Computed values

[r²SCAN+rVV10] hydroxylated (101) face of α-cristobalite SiO2 with 4.9 OH nm⁻² present as single silanols, band of the skeletal bend at CH bonded to two C and Hf (the lower in wavenumber of 2 such; 2 modes per cell) at the reacting site after the step O-H* + HfCp(NMe2)3 → O-Hf(C5H5)(NMe2)2* + HNMe2, 1.6 nm² cell (remark: the product may have lower forms): share of the named motion in the band = 79 %
[r²SCAN+rVV10] otherwise hydrogen-terminated Si(110) surface, band of the rock of CH3 bonded to Si (mixed with the wag of SiH2 bonded to C and Si; the higher in wavenumber of 2 such; 2 modes per cell) at the reacting site after the step SiH3CH3(g) → SiH2CH3* + H* (at two bonded surface atoms (bare Si and bare Si)), 1.3 nm² cell (remark: the product may have lower forms): share of the named motion in the band = 59 %